Computed values

Mo3C2P (R32), V_Mo^{0} defect, 24-atom host supercell, chemical potentials taken from the elemental phases by PBE -> defect formation energy 3.99 eV
GaAl6As7 (gallium aluminum arsenide) (Cm), Ga_Al^{0} defect (site 2 of 6), 42-atom host supercell, chemical potentials taken from the elemental phases by PBE -> defect formation energy 0.30 eV
CdHgSSe (Pmm2), S_Hg^{0} defect, 32-atom host supercell, chemical potentials taken from the elemental phases by PET-MAD-S 1.6 (machine-learned potential) -> defect formation energy 1.97 eV
Cd6Se5Te (P3m1), V_Se^{0} defect (site 2 of 5), 36-atom host supercell, chemical potentials taken from the elemental phases by PET-OMat-S (machine-learned potential) -> defect formation energy 2.72 eV
WMoSi4 (tungsten molybdenum silicide) (P2_1/m), V_Si^{0} defect (next to 3 Mo, 5 Si and 2 W), 24-atom host supercell, chemical potentials taken from the elemental phases by PBE (remark: doubtful: it includes the strain energy of another functional's geometry) -> defect formation energy 2.78 eV
Mg2BiSb3O12 (Cmm2), V_Mg^{0} defect (site 1 of 2), 36-atom host supercell, chemical potentials taken from the elemental phases by LDA (remark: doubtful: it includes the strain energy of another functional's geometry) -> defect formation energy 10.60 eV
Cu-Al compound CuAl3 (P-3m1), V_Cu^{0} defect, Cu-rich limit, 36-atom supercell by PET-OMat-S (machine-learned potential) -> defect formation energy 0.58 eV
NaLaBiI (P4/mmm), neutral I vacancy, 32-atom cell, from the pure elements by PBE (remark: doubtful) -> defect formation energy 3.21 eV
HfZrGe2O8 (I-4m2), neutral Ge vacancy (site 2 of 2), 36-atom cell, from the pure elements by PBE (remark: doubtful: it includes the strain energy of another functional's geometry) -> defect formation energy 10.95 eV
L21 Ru2FeSn, Sn_Ru^{0} defect, 32-atom host supercell, chemical potentials taken from the elemental phases by PBEsol -> defect formation energy 1.92 eV
GaAlAs2 (Cm), neutral Ga vacancy (site 2 of 3), 36-atom cell, from the pure elements by LDA (remark: doubtful: it includes the strain energy of another functional's geometry) -> defect formation energy 3.62 eV
MgZn2Te3 (magnesium zinc telluride) (Cm), V_Mg^{0} defect (site 1 of 2), 36-atom host supercell, chemical potentials taken from the elemental phases by MACE-MPA-0 (machine-learned potential) -> defect formation energy 2.78 eV